DFT results

| Formula | Symmetry | System | Theory | Remark | Energy of substitution [eV] |
|---|---|---|---|---|---|
| tetragonal SnSi₃ | P4̄m2 | Ga-for-Sn substitution (GaSn) (site 2 of 2), 1-in-6 replacement | LDA | doubtful: it includes the strain energy of another functional's geometry | -0.2 |
| monoclinic Sn₂Ge₇Si₇ | Pm | Al-for-Sn substitution (AlSn) (next to 3 Ge and 1 Si), 1-in-4 replacement | PBEsol | - | -0.1 |
| Th2Al2C3 | Pnnm | La substituting for Th, 1 in 8 | HSE06 | doubtful: it includes the strain energy of another functional's geometry | 1.2 |
| tetragonal Cu₆InO₈ | I4/mmm | S-for-O substitution (SO), 1-in-16 replacement | PBEsol | - | 2.2 |
| monoclinic La₂CoGe₂ | C2/m | Y-for-La substitution (YLa) (11-fold site), 1-in-12 replacement | HSE06 | - | 0.2 |
| Mg2TaPd9 | P4/mmm | Cd substituting for Mg, 1 in 8 | HSE06 | - | 0.8 |
| triclinic LiMoS₂ | P1̄ | N-for-S substitution (NS) (site 3 of 4), 1-in-24 replacement | r2SCAN+rVV10 | - | 2.1 |
| tetragonal LaSc₃Zn₄ | P4/mmm | Hf-for-Sc substitution (HfSc) (site 2 of 3), 1-in-12 replacement | PET-OMat-S (machine-learned potential) | - | 0.8 |
| monoclinic ScPdGa₄ | P2₁/m | Si-for-Ga substitution (SiGa) (5-fold site), 1-in-16 replacement | r2SCAN+SOC | doubtful: it includes the strain energy of another functional's geometry | 0.4 |
| β-molybdenum diboride | R3̄m | Ru-for-Mo substitution (RuMo), 1-in-8 replacement | HSE06 | - | 1.0 |
| SnSiO4 | Cmmm | Br substituting for O (3-fold site), 1 in 16 | LDA | doubtful: it includes the strain energy of another functional's geometry | 5.7 |
| orthorhombic CaGe₂O₅ | Pbam | Ag-for-Ca substitution (AgCa), 1-in-4 replacement | r2SCAN | - | 8.1 |
| InGa5PAs5 | P2 | O substituting for As (site 3 of 3), 1 in 10 | HSE06 | - | 0.0 |
| rhombohedral Ba₆IrPt₂ | R3̄ | Ag-for-Ir substitution (AgIr), 1-in-4 replacement | LDA | doubtful: it includes the strain energy of another functional's geometry | -0.4 |
| orthorhombic PbSn₃Se₄ | Cmmm | S-for-Se substitution (SSe) (next to 1 Pb and 5 Sn), 1-in-16 replacement | HSE06 | doubtful: it includes the strain energy of another functional's geometry | 0.1 |
| gamma-Nb₄N₃ | I4/mmm | Re-for-Nb substitution (ReNb) (5-fold site), 1-in-20 replacement | r2SCAN | - | 2.9 |